Simulation summary

gaseous SiOFBr⁻, doublet, anion of: bromofluorooxosilicon by ωB97X-D3(BJ) => Hirshfeld spin density on F 0.06, Hirshfeld spin density on Br 0.15
gaseous SiMe2F(NHSiMe3)⁺, doublet, cation of: fluorodimethyl(trimethylsilylamino)silane by ωB97X-D3(BJ) => Hirshfeld spin density on F 0.00, Hirshfeld spin population on the trimethylsilylamido ligand 0.89